According to r²SCAN+rVV10, KAgZrSe$_{3}$ (P2$_{1}$/m, no. 11) has a formation energy per atom of -1.26 eV atom⁻¹.